Computed values

hydroxylated (101) surface of α-cristobalite SiO₂, 4.9 OH nm⁻², all single silanols, reaction O-MoCl4* + NH3 → O-MoCl3(NH2)* + HCl (co-reactant's ligand exchange; following O-H* + MoCl5 → O-MoCl4* + HCl; the grafted Mo is bonded to one O of the surface), surface supercell of 1.63 nm²; HSE06-D3(BJ)//r²SCAN+rVV10 (remark: not checked against measurements); reactant adsorption energy (negative if bound) -1.42 eV; ΔE_rxn from the separated reactants to the separated products 0.32 eV; reaction energy ΔE, separated reactants → separated products, at the most favorable site found 0.03 eV; ΔE_rxn from the separated reactants to the adsorbed products, prior to desorption -0.21 eV; energy required to desorb the gaseous product 0.53 eV
β-Si₃N₄(0001) bearing 6.0 NH₂ groups and 6.0 NH groups per nm², reaction N-H* + Si2Cl6 → N-Si(SiCl3)Cl2* + HCl (first ligand exchange; SiCl3 = trichlorosilyl), surface supercell of 1.50 nm²; RPBE//r²SCAN+rVV10 (remark: not checked against measurements); reactant adsorption energy (negative if bound) 0.84 eV
Si(111):F with one F per top Si, etch step (*Si)3Si• + IF5(g) → (*Si)3SiF + IF4(g) (the dangling bond taking F from IF5), cell area 1.15 nm²; HSE06-D3(BJ)//r²SCAN+rVV10 with a CCSD(T) cluster correction (remark: not checked against measurements); reactant adsorption energy before reaction (negative means binding) -0.34 eV; ΔE_rxn (separated reactants → separated products) -1.60 eV; ΔE_rxn (separated reactants → adsorbed products, before desorption) -1.78 eV; E_des(product) 0.19 eV
Cl/Ge(110), reaction SiH2Cl2(g) + Cl* → H* + SiHCl3(g) (exchange with a surface group; the two bonds swap partners) at a surface Ge atom, surface supercell of 1.36 nm²; rev-vdW-DF2//r²SCAN+rVV10 (remark: not checked against measurements; includes the strain of a crowded layer); reactant adsorption energy (negative if bound) -0.38 eV; ΔE_rxn from the separated reactants to the separated products -0.72 eV; ΔE_rxn from the separated reactants to the adsorbed products, prior to desorption -1.03 eV; energy required to desorb the gaseous product 0.31 eV
(001)-oriented CuCl₂ surface, ligand transfer Cl* + HCOOH → HCOO* + HCl, which hands HCOO to a top Cu atom (originally bonded to 4 Cl), cell area 1.67 nm²; RPBE//r²SCAN+rVV10 (remark: not checked against measurements; a lower magnetic state may exist; its electronic state is in doubt); reactant adsorption energy before reaction (negative means binding) 0.09 eV; ΔE_rxn (separated reactants → separated products) 1.06 eV; ΔE_rxn (separated reactants → adsorbed products, before desorption) 1.10 eV; E_des(product) -0.04 eV
Si₀.₅Ge₀.₅(100)-2×1 capped with one F per dimer atom, etch step (*Ge)2SiF2 + HF(g) → (*Ge)SiF3 + *GeH (HF breaking the Si-Ge back bond; once the site has reacted with 1 F2), four-coordinate silicon site, initial bond distances 1.58 and 1.59 Å to fluorine, 2.37 and 2.37 Å to germanium, 1.22 nm² cell; r²SCAN+rVV10 (remark: not checked against measurements; one random arrangement of the alloy); reactant adsorption energy before reaction (negative means binding) -0.54 eV; reaction energy from the separated reactants to the product -1.13 eV
bare NiO(100), etch step *Ni + *OH + HBr(g) → *Ni-Br + H2O(g) (HBr turning OH into H2O; once the site has reacted with 1 HBr), 1.38 nm² cell; rev-vdW-DF2//r²SCAN+rVV10 (remark: not checked against measurements; no Hubbard U); reactant adsorption energy before reaction (negative means binding) -0.56 eV; ΔE_rxn (separated reactants → separated products) -0.76 eV; ΔE_rxn (separated reactants → adsorbed products, before desorption) -0.39 eV
otherwise clean GaN(10-10) surface, reaction NH3(g) + H* → NH2* + H2(g) (exchange with a surface group; the molecule's H atom bonds to the surface group's H atom, and the rest of the molecule stays on the surface) at a surface Ga atom, surface supercell of 1.32 nm²; HSE06-D3(BJ)//r²SCAN+rVV10 (remark: not checked against measurements); reactant adsorption energy (negative if bound) -1.72 eV; ΔE_rxn from the separated reactants to the separated products -0.14 eV; ΔE_rxn from the separated reactants to the adsorbed products, prior to desorption -0.32 eV; energy required to desorb the gaseous product 0.18 eV
AlN(0001) surface with spectator H adatoms away from the reaction site, reaction Mg(C5H5)2(g) + NH2* → NH(MgC5H5)* + C5H6(g) (exchange with a surface group; the two bonds swap partners) at a surface Al atom, 0.75 ML H coverage, H on an adjacent Al, 1.00 nm² surface cell; HSE06-D3(BJ)//r²SCAN+rVV10 (remark: not checked against measurements; the surface rearranged as it relaxed); reactant adsorption energy (negative if bound) -1.39 eV; ΔE_rxn from the separated reactants to the separated products -0.16 eV; ΔE_rxn from the separated reactants to the adsorbed products, prior to desorption -0.85 eV; energy required to desorb the gaseous product 0.69 eV
amorphous Al₂O₃ (7.2 F nm⁻²), ligand transfer F* + Sn(acac)2 → acac* + SnF(acac), which hands acac to a top Al atom (originally bonded to 2 O and 2 F), cell area 1.11 nm²; ωB97M-V//r²SCAN+rVV10 (remark: not checked against measurements; one patch of a glass that a learned potential made; the surface is metastable, as it has a lower form); reactant adsorption energy before reaction (negative means binding) -2.18 eV; ΔE_rxn (separated reactants → separated products) -0.75 eV; ΔE_rxn (separated reactants → adsorbed products, before desorption) -2.44 eV; E_des(product) 1.68 eV; reaction energy from the separated reactants to the separated products, in the surface's lowest form found -0.99 eV
(100)-oriented HfF₄ surface, ligand transfer F* + Ga(NMe2)3 → NMe2* + GaF(NMe2)2, which hands NMe2 to a top Hf atom (originally bonded to 6 F), cell area 1.52 nm²; ωB97M-V//r²SCAN+rVV10 (remark: not checked against measurements); reactant adsorption energy before reaction (negative means binding) -2.78 eV; ΔE_rxn (separated reactants → separated products) -0.01 eV; ΔE_rxn (separated reactants → adsorbed products, before desorption) -2.22 eV; E_des(product) 2.21 eV
clean (101) surface of anatase TiO₂, etch step CH3Cl(g) → CH3 (on 1 O) + Cl (on 1 Ti) (CH3Cl breaking its C-Cl bond), cell area 1.16 nm²; ωB97M-V//r²SCAN+rVV10 (remark: not checked against measurements); reactant adsorption energy before reaction (negative means binding) -0.61 eV; reaction energy from the separated reactants to the product -0.77 eV